First-principles data

Calculations on ordered W₀.₅Mo₀.₅S₂ (space group P-6m2, No. 187) (+3% biaxial strain in the (0001) plane) with r2SCAN+D3(BJ) yield a strain normal to the (0001) plane of -1.049 %.
With PBEsol, we obtain for Ru2PtCu2Al3 (space group Cmm2) a density of 9.387 g/cm³, a mean distance to the nearest neighbour of 2.533 Å, a lattice constant a of 5.319 Å, a lattice constant b of 7.462 Å, a lattice constant c of 5.396 Å and a mean distance from the Ru site to its 12 nearest neighbours of 2.677 Å.
Calculations on KHSe (space group R3m, No. 160) with LDA (remark: without LO-TO splitting) yield a highest zone-center phonon of 2252 cm⁻¹.
With HSE06, we obtain for LaYNb2O8 (space group I-4) (remark: doubtful: the cell and its end members may not have kept one structure) an energy of mixing from YNbO4 and LaNbO4 in the I41/a structure of 14.29 meV/atom.
With r2SCAN, we obtain for Mg₆ZnO₇ (space group I4/mmm, No. 139) (+0.8% biaxial strain in the (110) plane) a volume of 9.4 Å³ per atom.
Calculations on NaMg₂AlS₄ (space group I-42m, No. 121) (-2.4% biaxial strain in the (100) plane) with r2SCAN yield a static dielectric constant of 6.3.
With PBEsol, we obtain for TiMnAl2 (space group P4/mmm) a magnetic moment of 0.60 μB per atom.
With mBJ, we obtain for YScAl₂N₄ (space group C2/m, No. 12) a hole mass (harmonic mean over directions) of 0.546 m_e.
Calculations on BaSn₂O₃ (space group C2/c, No. 15) with PBEsol yield a transverse speed of sound in a polycrystal of 1.777 km/s and an elastic Debye temperature of 217.2 K.
Calculations on La4Se3SAt4 (space group Cm) with HSE06+D3(BJ) yield a calculated band gap of 2.92 eV.
With PBEsol, we obtain for LaYLuAlO₆ (space group R3, No. 146) a formation energy of -3.41 eV per atom.
With N12, we obtain for ordered Sn₀.₁₂₅Ge₀.₇₅Si₀.₁₂₅ (space group P3m1, No. 156) (at 1 GPa) a lowest optical phonon at the zone centre (negative if imaginary) of 42.36 cm⁻¹.
Calculations on Ag₂SiTeO₆ (space group R3, No. 146) with PBEsol yield an elastic constant C44 of -1.81 GPa.
Calculations on SrMgZnGa₂ (space group I-4m2, No. 119) (+0.75% biaxial strain in the (110) plane) with PBEsol yield a lowest optical phonon at the zone centre (negative if imaginary) of 90.53 cm⁻¹.
With PET-OMAD-S (machine-learned potential), we obtain for LaY₄ (space group I4/m, No. 87) an elastic constant C44 of 21.55 GPa, a Poisson's ratio (Hill average) of 0.303, a longitudinal speed of sound in a polycrystal of 3.225 km/s, a transverse speed of sound in a polycrystal of 1.715 km/s and an elastic Debye temperature of 180.3 K.
With HSE06, we obtain for MgZn₂Ir (space group Fm-3m, No. 225) (remark: doubtful: it includes the strain energy of another functional's geometry) a formation energy of -0.30 eV per atom.